Simulation summary

CuTc on top of a-ZrO₂ by r²SCAN (remark: a learned potential made the glass) → work function Φ of the detached electrode 4.178 eV, unrelaxed work of separation 1.604 J/m²
Mo₃Zn on top of a-ZrO₂ by r²SCAN (remark: a learned potential made the glass) → work function Φ of the detached electrode 4.050 eV, unrelaxed work of separation 2.040 J/m²
WZn on top of a-ZrO₂ by r²SCAN (remark: a learned potential made the glass) → work function Φ of the detached electrode 4.137 eV, unrelaxed work of separation 1.244 J/m²
crystalline NiOs on amorphous HfO2 with 2 O/nm² between them by r²SCAN (remark: a learned potential made the glass) → work function Φ of the detached electrode 5.754 eV, unrelaxed work of separation 2.064 J/m²
largely disordered Ni₃Hf on top of a-ZrO₂, interfacial oxygen 7 nm⁻² by r²SCAN (remark: a learned potential made the glass) → work function Φ of the detached electrode 4.674 eV
crystalline HfW on top of a-ZrO₂ by r²SCAN (remark: a learned potential made the glass) → work function Φ of the detached electrode 3.720 eV, unrelaxed work of separation 3.952 J/m²
crystalline Ta₃Zr on top of a-HfSiO₄, interfacial oxygen 2 nm⁻² by r²SCAN (remark: a learned potential made the glass) → work function Φ of the detached electrode 3.769 eV, unrelaxed work of separation 2.302 J/m²
BeTa on top of a-HfO₂ by r²SCAN (remark: a learned potential made the glass) → work function Φ of the detached electrode 4.052 eV, unrelaxed work of separation 3.291 J/m²
crystalline HfTaN₂ on top of a-HfO₂, interfacial oxygen 7 nm⁻² by r²SCAN (remark: a learned potential made the glass) → work function Φ of the detached electrode 5.764 eV
crystalline Ta3Lu on amorphous Al2O3 with 7 O/nm² between them by r²SCAN (remark: a learned potential made the glass) → work function Φ of the detached electrode 3.454 eV, unrelaxed work of separation 2.683 J/m²
crystalline Zr3TiC4 on amorphous HfO2 with 7 O/nm² between them by r²SCAN (remark: a learned potential made the glass) → work function Φ of the detached electrode 4.888 eV
CoRh on top of a-HfO₂ by r²SCAN (remark: a learned potential made the glass) → work function Φ of the detached electrode 4.704 eV, unrelaxed work of separation 2.061 J/m²
PbPt on top of a-HfSiO₄ by r²SCAN (remark: a learned potential made the glass) → work function Φ of the detached electrode 3.853 eV, unrelaxed work of separation 0.332 J/m²
largely disordered Tl on top of a-HfSiO₄, interfacial oxygen 2 nm⁻² by r²SCAN (remark: a learned potential made the glass) → work function Φ of the detached electrode 3.717 eV, unrelaxed work of separation 1.461 J/m²
crystalline TaZrN₂ on top of a-ZrO₂ by r²SCAN (remark: a learned potential made the glass) → work function Φ of the detached electrode 4.167 eV, unrelaxed work of separation 1.154 J/m²
HfMo on top of a-Al₂O₃ by r²SCAN (remark: a learned potential made the glass) → work function Φ of the detached electrode 3.552 eV, unrelaxed work of separation 3.662 J/m²
CaSi₃ on top of a-HfO₂ by r²SCAN (remark: a learned potential made the glass) → work function Φ of the detached electrode 2.722 eV, unrelaxed work of separation 2.055 J/m²
crystalline ReRu on top of a-HfO₂, interfacial oxygen 2 nm⁻² by r²SCAN (remark: a learned potential made the glass) → work function Φ of the detached electrode 5.341 eV, unrelaxed work of separation 1.923 J/m²
crystalline Ti₃NbC₄ on top of a-ZrO₂, interfacial oxygen 2 nm⁻² by r²SCAN (remark: a learned potential made the glass) → work function Φ of the detached electrode 4.750 eV, unrelaxed work of separation 3.851 J/m²
crystalline Nb₃HfN₄ on top of a-Al₂O₃, interfacial oxygen 7 nm⁻² by r²SCAN (remark: a learned potential made the glass) → work function Φ of the detached electrode 5.856 eV
largely disordered HfPb on top of a-ZrO₂, interfacial oxygen 2 nm⁻² by r²SCAN (remark: a learned potential made the glass) → work function Φ of the detached electrode 4.018 eV, unrelaxed work of separation 3.390 J/m²
crystalline Mo₃Ni on top of a-Al₂O₃, interfacial oxygen 7 nm⁻² by r²SCAN (remark: a learned potential made the glass) → work function Φ of the detached electrode 5.198 eV, unrelaxed work of separation 1.471 J/m²
crystalline Pd on top of a-ZrO₂, interfacial oxygen 7 nm⁻² by r²SCAN (remark: a learned potential made the glass) → work function Φ of the detached electrode 5.992 eV, unrelaxed work of separation 1.988 J/m²
crystalline NbTa on top of a-Al₂O₃, interfacial oxygen 7 nm⁻² by r²SCAN (remark: a learned potential made the glass) → work function Φ of the detached electrode 4.579 eV, unrelaxed work of separation 1.445 J/m²
crystalline Mo3ZrN4 on amorphous ZrO2 by r²SCAN (remark: a learned potential made the glass) → work function Φ of the detached electrode 3.223 eV, unrelaxed work of separation 2.332 J/m²
crystalline Mo₃Ir on top of a-HfO₂, interfacial oxygen 2 nm⁻² by r²SCAN (remark: a learned potential made the glass) → work function Φ of the detached electrode 5.012 eV, unrelaxed work of separation 2.849 J/m²
PbZn on top of a-Al₂O₃ by r²SCAN (remark: a learned potential made the glass) → work function Φ of the detached electrode 3.849 eV, unrelaxed work of separation 0.364 J/m²
Ti3Mg on amorphous Al2O3 by r²SCAN (remark: a learned potential made the glass) → work function Φ of the detached electrode 3.373 eV, unrelaxed work of separation 2.916 J/m²
W₃Re on top of a-Al₂O₃ by r²SCAN (remark: a learned potential made the glass) → work function Φ of the detached electrode 4.205 eV, unrelaxed work of separation 2.432 J/m²
largely disordered LuW on top of a-Al₂O₃ by r²SCAN (remark: a learned potential made the glass) → work function Φ of the detached electrode 3.102 eV, unrelaxed work of separation 4.626 J/m²
crystalline AlTc on amorphous HfO2 by r²SCAN (remark: a learned potential made the glass) → work function Φ of the detached electrode 4.529 eV, unrelaxed work of separation 2.399 J/m²
crystalline Mo₃ZrC₄ on top of a-ZrO₂, interfacial oxygen 4.5 nm⁻² by r²SCAN (remark: a learned potential made the glass) → work function Φ of the detached electrode 5.233 eV